Relaxed structures from a DFT study of randomly placed Ru atoms on W sites in W (Im-3m); 6.0 per 100 lattice sites

They can include metastable forms, forms that only their symmetry keeps from distorting, and reference structures, such as a clean host or a free molecule. Many lattices were held, and may come from another functional. Learned potentials proposed many of the starting structures, and made any amorphous part.

A periodic cell (12 Ru and 188 W atoms), relaxed in PBEsol with the lattice free:
200
Lattice="-3.1374 -6.2709 -12.5412 3.1333 -12.5397 6.2705 -14.1193 -1.5713 4.7051" pbc="T T T"
W -4.709 -7.867 -10.983
W -6.277 -9.406 -9.4
W -3.133 -9.415 -9.407
W -6.265 -6.283 -9.399
W -3.14 -6.269 -9.405
W -4.711 -10.975 -7.881
W -1.569 -14.1 -7.822
W -7.854 -11.006 -7.847
W -1.576 -10.974 -7.844
W -14.123 -7.873 -7.837
W -10.993 -7.846 -7.834
W -7.846 -7.849 -7.844
W -4.704 -7.836 -7.844
W -4.712 -4.679 -7.841
W -6.275 -15.678 -6.278
W -3.133 -15.666 -6.314
W -12.547 -12.565 -6.27
W -9.415 -12.541 -6.267
W -6.267 -12.535 -6.263
W -3.143 -12.546 -6.272
W -15.696 -9.4 -6.263
W -12.545 -9.405 -6.265
W -9.412 -9.409 -6.261
W -6.275 -9.408 -6.272
W -3.139 -9.406 -6.272
W -12.56 -6.281 -6.278
W -9.403 -6.28 -6.273
W -6.275 -6.269 -6.271
W -3.141 -6.26 -6.269
Ru -4.715 -17.256 -4.709
W -1.602 -17.25 -4.701
W -7.824 -17.242 -4.697
W -14.125 -14.111 -4.704
W -10.978 -14.11 -4.701
W -7.843 -14.117 -4.731
W -4.707 -14.137 -4.702
W -1.578 -14.116 -4.679
W -14.125 -10.979 -4.728
W -10.991 -10.963 -4.699
W -7.848 -10.98 -4.708
W -4.706 -10.978 -4.714
W -1.569 -10.976 -4.698
W -14.12 -7.843 -4.702
W -10.984 -7.807 -4.699
W -7.849 -7.838 -4.704
W -4.705 -7.841 -4.703
W -1.56 -7.836 -4.695
W -7.876 -4.706 -4.706
W -4.709 -4.701 -4.699
W -1.562 -4.705 -4.662
W -9.416 -18.815 -3.14
W -6.283 -18.818 -3.13
W -12.555 -15.685 -3.139
W -9.413 -15.674 -3.128
W -6.286 -15.669 -3.13
W -3.145 -15.681 -3.146
W 0.02 -15.683 -3.14
W -12.554 -12.55 -3.139
W -9.416 -12.539 -3.13
W -6.276 -12.545 -3.137
W -3.148 -12.53 -3.146
W -0.001 -12.533 -3.104
W -15.686 -9.408 -3.132
W -12.549 -9.411 -3.137
W -9.412 -9.404 -3.107
W -6.275 -9.408 -3.137
W -3.139 -9.403 -3.135
W -0.004 -9.406 -3.124
W -15.693 -6.265 -3.123
W -12.56 -6.274 -3.128
W -9.398 -6.291 -3.091
W -6.269 -6.267 -3.138
W -3.137 -6.267 -3.138
W -6.272 -3.138 -3.133
W -3.144 -3.115 -3.147
W -10.981 -17.256 -1.562
W -14.127 -17.246 -1.564
W -4.711 -17.241 -1.592
W -14.123 -14.107 -1.552
W -10.988 -14.11 -1.564
W -7.842 -14.111 -1.571
W -4.681 -14.108 -1.572
Ru -1.598 -14.142 -1.605
W -14.122 -10.975 -1.569
W -10.987 -10.976 -1.563
W -7.84 -10.982 -1.572
W -4.703 -10.977 -1.565
W -1.57 -10.995 -1.563
W -14.13 -7.842 -1.562
W -11.011 -7.831 -1.589
W -7.82 -7.84 -1.582
W -4.704 -7.844 -1.56
W -1.568 -7.819 -1.558
W -14.125 -4.703 -1.565
W -10.993 -4.695 -1.592
W -7.838 -4.694 -1.578
W -4.678 -4.704 -1.559
W -1.571 -1.603 -1.561
W -7.846 -17.247 -1.542
Ru -1.57 -4.701 -1.462
W -12.56 -18.813 -0.009
W -12.558 -15.678 0.006
W -9.425 -15.659 0.002
W -6.269 -15.668 -0.01
W -3.147 -15.687 0.015
W -0.002 -15.645 0.008
W -12.545 -12.538 0.001
W -9.41 -12.507 0.011
W -6.271 -12.538 0.002
W -3.113 -12.545 -0.002
W -12.52 -9.398 0.001
W -6.301 -9.399 0.002
W -3.141 -9.415 0.004
W -0.004 -9.432 0.033
Ru -9.415 -9.297 -0.004
Ru -9.412 -6.36 0.007
W -12.522 -6.265 0.005
W -6.308 -6.275 -0.001
W -3.171 -6.293 0.001
W 0.028 -6.299 0.01
W -9.419 -3.179 0.002
W -6.278 -3.14 0.004
W -3.153 -3.113 0
W 0.06 -3.113 -0.004
Ru 0.041 -12.488 0.067
W -1.575 -14.105 1.534
Ru -1.571 -4.691 1.456
W -10.956 -17.248 1.571
Ru -7.844 -17.247 1.576
W -10.987 -14.111 1.577
W -7.85 -14.139 1.569
W -4.71 -14.107 1.565
W 1.58 -14.126 1.583
W -10.987 -10.974 1.576
W -7.848 -10.988 1.569
W -4.715 -10.969 1.572
W -1.596 -10.964 1.576
W -14.12 -7.845 1.567
W -11.006 -7.833 1.595
W -7.821 -7.842 1.592
W -4.712 -7.84 1.601
W -1.585 -7.794 1.551
W -14.109 -4.707 1.57
W -10.992 -4.702 1.596
W -7.839 -4.695 1.571
W -4.68 -4.699 1.562
W -7.842 -1.562 1.562
W -4.706 -1.543 1.564
W -12.595 -15.678 3.136
W -6.273 -15.676 3.144
W -12.542 -12.539 3.127
W -6.277 -12.543 3.14
W -3.13 -12.54 3.131
W -0.002 -12.507 3.114
W -12.558 -9.414 3.139
W -9.41 -9.404 3.114
W -6.27 -9.414 3.13
W -3.095 -9.416 3.125
Ru -0.007 -9.417 3.112
W -12.595 -6.283 3.139
W -9.41 -6.291 3.098
W -6.284 -6.258 3.123
W -3.128 -6.275 3.138
W 0.001 -6.313 3.146
W -12.556 -3.123 3.122
W -9.406 -3.141 3.13
W -6.273 -3.136 3.14
W -9.439 -15.662 3.153
W -9.413 -12.541 3.163
W -11.016 -14.115 4.699
W -7.849 -14.119 4.694
W -4.716 -14.098 4.702
W -1.576 -14.101 4.692
W -11 -10.958 4.701
W -7.842 -10.959 4.694
W -1.587 -10.98 4.738
W 1.572 -10.986 4.709
W -4.712 -10.945 4.707
W -10.967 -7.808 4.703
W -7.822 -7.836 4.705
Ru -4.739 -7.849 4.693
W -1.609 -7.831 4.71
Ru -10.97 -4.717 4.699
W -7.873 -4.712 4.7
W -14.114 -1.574 4.705
W -9.41 -15.656 6.273
Ru -9.402 -12.553 6.272
W -6.306 -12.556 6.272
W -3.165 -12.555 6.261
W -12.493 -12.546 6.273
W 0.003 -12.542 6.253
W -12.541 -9.411 6.272
W -9.415 -9.436 6.266
W -6.292 -9.429 6.283
W -12.596 -6.285 6.275
W -11.007 -14.113 7.843
W -7.842 -14.122 7.849
W -7.841 -10.969 7.849
W -11.019 -10.961 7.854
W -9.415 -12.541 9.381

A periodic cell (12 Ru and 188 W atoms), relaxed in PBEsol with the lattice free:
200
Lattice="-0.0004 -6.2645 -12.5318 -12.552 -6.271 3.1357 -6.2776 12.5442 -6.2737" pbc="T T T"
W -7.871 4.708 -17.234
W -12.575 3.103 -15.674
W -9.407 3.131 -15.666
W -6.281 3.141 -15.675
W -6.277 6.279 -15.687
W -17.27 -1.556 -14.11
W -14.125 -1.562 -14.102
W -10.982 -1.575 -14.1
W -7.844 -1.569 -14.104
W -4.704 -1.593 -14.113
W -17.261 1.574 -14.125
W -14.135 1.579 -14.102
W -10.983 1.583 -14.108
W -7.845 1.566 -14.101
W -4.707 1.566 -14.108
W -10.983 4.712 -14.138
W -7.855 4.708 -14.108
W -4.71 4.715 -14.094
W -12.555 0.008 -12.575
W -12.549 -6.262 -12.527
W -6.274 -3.164 -12.53
W -15.698 -3.13 -12.534
W -12.554 -3.128 -12.54
W -9.407 -3.144 -12.539
W -3.136 -3.129 -12.513
W -15.69 0.006 -12.545
W -9.419 0.003 -12.541
W -6.275 -0.007 -12.536
W -3.142 0.001 -12.533
W -15.694 3.145 -12.537
W -12.552 3.138 -12.544
W -9.414 3.143 -12.538
W -6.274 3.139 -12.538
W -9.418 6.279 -12.536
W -6.284 6.271 -12.548
W -10.973 -7.858 -10.992
W -14.115 -7.842 -10.975
W -7.824 -7.841 -10.965
W -14.121 -4.698 -10.967
W -10.978 -4.713 -10.975
W -4.709 -4.743 -11.008
W -1.575 -4.708 -10.976
W -14.118 -1.563 -10.972
W -10.983 -1.566 -10.969
W -7.849 -1.56 -10.966
W -4.711 -1.579 -10.976
W -1.57 -1.563 -10.966
W -17.259 1.575 -10.954
W -14.126 1.574 -10.967
W -10.988 1.574 -10.969
W -7.851 1.571 -10.968
W -4.709 1.581 -10.963
W -14.116 4.713 -10.97
W -10.984 4.713 -10.978
W -7.842 4.714 -10.967
W -7.813 7.842 -10.978
Ru -4.649 -7.858 -10.942
W -7.854 -4.682 -10.949
W -4.712 4.738 -10.941
W -12.574 -9.398 -9.393
W -9.416 -9.399 -9.39
W -12.552 -6.27 -9.4
W -9.411 -6.272 -9.413
W -6.281 -6.275 -9.438
W -3.133 -6.252 -9.399
W -15.692 -3.131 -9.4
W -12.553 -3.131 -9.402
W -9.417 -3.129 -9.397
W -6.273 -3.144 -9.407
W -3.139 -3.135 -9.391
W -15.689 0 -9.407
W -12.556 0.007 -9.411
W -9.415 0.007 -9.393
W -6.274 0.003 -9.401
W -3.139 0.004 -9.4
W -15.688 3.148 -9.413
W -12.556 3.148 -9.396
W -6.282 3.138 -9.412
W -9.414 3.151 -9.404
W -12.556 6.285 -9.364
W -9.422 6.309 -9.399
W -6.306 6.295 -9.408
W -6.323 9.454 -9.396
W -4.712 7.829 -7.869
W -10.978 -7.84 -7.844
W -7.833 -7.827 -7.836
W -14.118 -4.7 -7.832
W -10.978 -4.7 -7.829
W -7.843 -4.693 -7.827
W -4.707 -4.701 -7.844
W -1.564 -4.696 -7.828
W -14.126 -1.556 -7.83
W -10.982 -1.56 -7.817
W -7.845 -1.56 -7.828
W -4.711 -1.557 -7.83
W -1.572 -1.562 -7.836
Ru -17.249 1.579 -7.83
W -14.144 1.583 -7.837
W -10.993 1.577 -7.83
W -7.847 1.575 -7.829
W -4.71 1.6 -7.826
W -17.238 4.679 -7.84
W -14.124 4.71 -7.838
W -10.975 4.713 -7.842
W -7.829 4.709 -7.836
Ru -4.714 4.72 -7.84
W -7.833 7.832 -7.835
W -10.993 7.862 -7.829
W -12.552 -9.401 -6.264
W -12.55 -6.265 -6.256
W -9.414 -6.264 -6.263
W -6.279 -6.273 -6.27
W -15.685 -3.134 -6.276
W -12.553 -3.128 -6.267
W -9.413 -3.126 -6.259
W -6.271 -3.137 -6.261
W -0.016 -3.118 -6.262
W -15.673 0.007 -6.263
W -12.548 0.013 -6.261
W -6.279 0.006 -6.254
W -3.133 -0.001 -6.259
W -9.413 3.135 -6.271
W -6.276 3.139 -6.265
W -3.131 3.135 -6.265
W -15.702 3.153 -6.26
W -12.56 3.175 -6.264
W -15.694 6.273 -6.271
W -9.449 6.276 -6.267
W -6.289 6.282 -6.264
W -9.406 9.401 -6.326
W -6.28 9.417 -6.282
W -3.146 -3.139 -6.242
W -9.41 0.007 -6.239
Ru -12.569 6.274 -6.16
W -10.98 -7.836 -4.692
W -14.126 -4.697 -4.696
W -10.983 -4.695 -4.678
W -7.839 -4.703 -4.691
W -4.71 -4.702 -4.699
W -14.136 -1.568 -4.692
W -10.991 -1.567 -4.661
W -7.84 -1.583 -4.701
W -1.562 -1.567 -4.725
W -4.718 -1.549 -4.684
W -14.131 1.57 -4.708
W -11.001 1.577 -4.706
W -7.837 1.575 -4.697
W -4.705 1.569 -4.67
W -17.263 4.729 -4.709
W -14.15 4.695 -4.702
W -10.964 4.693 -4.704
W -7.843 4.708 -4.709
W -4.696 4.705 -4.728
W -7.855 7.848 -4.706
W -4.708 7.836 -4.722
W -14.163 7.868 -4.707
W -10.966 7.902 -4.714
Ru -9.364 0.047 -3.15
Ru -12.548 6.274 -3.241
W -12.548 -6.265 -3.106
W -9.417 -6.256 -3.117
W -12.555 -3.139 -3.138
W -9.404 -3.105 -3.142
W -6.245 -3.121 -3.118
Ru -3.132 -3.124 -3.145
W -3.108 -0.056 -3.147
W -15.673 0.008 -3.131
W -12.523 0.014 -3.134
W -6.292 -0.008 -3.102
W -15.694 3.13 -3.134
W -9.42 3.116 -3.136
W -6.297 3.134 -3.142
W -3.125 3.129 -3.147
W -12.555 3.157 -3.141
W -15.658 6.254 -3.14
W -9.445 6.267 -3.148
W -6.284 6.267 -3.138
W -3.137 6.263 -3.138
W -14.126 -4.682 -1.563
W -7.857 -4.696 -1.561
W -14.096 -1.56 -1.572
W -7.887 -1.599 -1.585
W -10.976 1.535 -1.565
W -14.111 1.569 -1.569
W -7.804 1.586 -1.557
Ru -4.641 1.593 -1.606
W -1.57 1.565 -1.563
W -10.975 -4.685 -1.526
Ru -11.024 -1.624 -1.513
W -1.591 -1.561 -1.521
W -4.732 -1.517 -1.506
Ru -12.596 -6.32 -0.041
W -12.57 -3.189 0.015
W -9.374 -3.123 -0.013
W -6.28 -3.138 -0.001
W -9.384 0 -0.031
Ru -6.39 -0.015 -0.016
W -3.146 -0.002 -0.019
Ru -10.951 -4.655 1.592
W -12.55 -6.267 3.098

A periodic cell (12 Ru and 188 W atoms), relaxed in PBEsol with the lattice free:
200
Lattice="-0.0013 12.546 6.2746 0.0015 6.2712 -12.5455 -15.6807 0.0006 0.0022" pbc="T T T"
W -6.268 6.274 -12.534
W -14.105 7.828 -10.983
W -10.983 7.84 -10.971
W -7.847 7.837 -10.968
W -1.583 7.821 -10.975
W -4.709 7.865 -10.981
W -12.552 6.271 -9.405
W -9.397 6.268 -9.405
W -6.264 6.274 -9.381
W -3.14 6.278 -9.406
W -0.009 6.305 -9.408
Ru -15.625 9.384 -9.445
W -12.56 9.406 -9.42
W -9.409 9.41 -9.408
W -6.26 9.405 -9.402
W -3.096 9.396 -9.411
W -15.678 12.507 -9.379
W -9.409 12.54 -9.401
W -6.269 12.545 -9.401
W -10.972 4.705 -7.851
W -4.69 10.976 -7.879
W -14.107 14.124 -7.871
W -14.117 4.716 -7.846
W -7.851 4.692 -7.842
W -4.7 4.7 -7.831
W -1.567 4.713 -7.842
W -14.11 7.84 -7.821
W -10.981 7.835 -7.837
W -7.845 7.845 -7.838
W -4.684 7.859 -7.849
W -1.57 7.872 -7.829
W -14.142 10.976 -7.841
W -10.988 10.977 -7.834
W -7.833 10.974 -7.84
Ru -1.69 10.993 -7.828
W -10.974 14.104 -7.843
W -7.842 14.112 -7.833
W -4.696 14.108 -7.847
W -1.567 14.078 -7.801
W -15.657 3.144 -6.272
Ru -12.553 3.148 -6.276
W -9.428 3.137 -6.275
W -3.131 3.14 -6.273
W -6.27 3.168 -6.267
W -12.536 6.246 -6.259
W -9.382 6.267 -6.272
Ru -6.247 6.28 -6.286
W -3.163 6.274 -6.272
W -0.006 6.288 -6.273
W -12.557 9.412 -6.281
W -9.403 9.408 -6.268
W -6.258 9.379 -6.273
W -3.145 9.394 -6.251
W -0.005 9.448 -6.305
W -6.263 12.534 -6.269
W -3.113 12.545 -6.271
Ru -15.54 12.559 -6.288
W -12.553 12.57 -6.272
W -15.642 15.646 -6.276
Ru -12.559 15.659 -6.253
W -9.435 15.674 -6.265
W -6.271 15.681 -6.275
W -3.133 15.682 -6.29
W -15.678 18.805 -6.267
W -12.542 18.792 -6.273
W -9.413 12.543 -6.244
W -14.122 4.714 -4.692
W -10.972 4.711 -4.699
W -7.853 4.699 -4.696
W -1.566 4.71 -4.705
W -14.109 7.841 -4.7
W -10.979 7.838 -4.703
W -7.851 7.849 -4.696
W -4.692 7.845 -4.659
W -1.56 7.862 -4.713
W -14.105 10.96 -4.689
W -10.992 10.97 -4.709
W -7.831 10.968 -4.714
W -4.693 10.982 -4.717
W -1.564 11.017 -4.742
W -14.155 14.109 -4.672
W -10.992 14.115 -4.699
W -7.828 14.118 -4.713
W -4.691 14.119 -4.702
Ru -1.633 14.142 -4.673
W -14.118 17.247 -4.693
W -7.841 17.246 -4.7
W -1.564 17.221 -4.704
W -10.973 17.255 -4.689
W -4.698 17.254 -4.698
W -4.692 4.698 -4.649
W -12.548 3.142 -3.157
W -6.287 6.271 -3.19
W -3.126 6.27 -3.152
W -0.006 9.418 -3.155
W -15.674 12.536 -3.169
W -9.409 3.137 -3.139
W -6.27 3.138 -3.142
W -3.131 3.136 -3.133
W -0.003 3.135 -3.132
W -12.547 6.271 -3.108
W -9.408 6.284 -3.133
W 0 6.276 -3.129
W -12.541 9.405 -3.127
W -9.401 9.439 -3.131
W -6.27 9.411 -3.145
W -3.134 9.412 -3.136
Ru -9.386 12.53 -3.136
W -6.293 12.543 -3.134
W -3.151 12.529 -3.136
W -12.522 12.551 -3.142
W -9.41 15.646 -3.139
W -15.656 15.7 -3.127
W -12.538 15.681 -3.127
W -6.269 15.679 -3.132
W -3.137 15.689 -3.127
W -14.114 1.569 -1.566
W -10.978 1.566 -1.567
W -7.844 1.569 -1.566
W -4.706 1.609 -1.562
W -1.566 1.564 -1.567
W -14.135 4.696 -1.568
W -10.963 4.698 -1.575
W -7.808 4.713 -1.56
W -1.601 4.709 -1.551
W -14.127 7.846 -1.572
W -7.821 7.837 -1.569
W -1.586 7.841 -1.569
W -10.963 7.852 -1.574
W -4.705 10.938 -1.571
W -14.109 10.974 -1.567
W -10.986 10.975 -1.561
W -7.83 10.963 -1.554
W -1.566 10.981 -1.589
W -14.125 14.102 -1.579
W -10.984 14.117 -1.567
W -7.836 14.123 -1.558
W -4.701 14.103 -1.567
W -1.565 14.114 -1.595
Ru -4.705 4.801 -1.459
Ru -4.711 7.726 -1.534
W -15.679 3.138 0.03
W -9.414 3.139 -0.001
W -6.289 3.125 0
W -3.12 3.126 0.004
W -12.55 3.153 -0.008
W -15.649 6.269 0.021
Ru -12.545 6.27 0.001
W -9.443 6.274 0.003
W -6.327 6.286 0.008
W -3.077 6.285 0.016
W -12.549 9.388 0.012
W -9.408 9.411 0.001
W -6.273 9.413 0
W -3.128 9.409 -0.004
W 0 9.407 -0.002
W -9.409 12.548 -0.028
W -3.136 12.547 -0.003
W 0.001 12.549 -0.013
W -12.545 12.564 -0.004
W -6.271 12.557 0.002
Ru -4.71 4.722 1.472
W -4.708 7.81 1.534
W -14.121 4.712 1.579
W -10.966 4.696 1.581
W -7.82 4.702 1.572
W -1.6 4.711 1.601
W -14.119 7.848 1.576
W -10.972 7.845 1.579
W -7.848 7.843 1.574
W -1.563 7.841 1.592
W -14.113 10.979 1.569
W -10.982 10.978 1.571
W -7.846 10.979 1.57
W -4.702 10.963 1.565
W -1.564 10.979 1.566
W -14.117 14.107 1.575
W -10.978 14.106 1.575
W -7.844 14.116 1.569
W -4.704 14.116 1.575
W -1.564 14.116 1.557
W -12.555 6.268 3.124
W -3.138 6.304 3.127
W -9.406 9.41 3.146
W -6.268 9.405 3.134
W -3.141 9.408 3.132
W -0.006 9.39 3.148
W -12.55 12.545 3.136
W -9.402 12.546 3.13
W -6.266 12.547 3.141
W -3.141 12.548 3.139
W -0.011 12.54 3.138
W -12.545 9.407 3.155
W -14.121 10.986 4.697
W -10.983 10.979 4.707
W -7.849 10.979 4.71
W -4.709 10.99 4.705
W -1.566 10.958 4.712
W -9.411 12.541 6.275
W -3.138 12.541 6.274
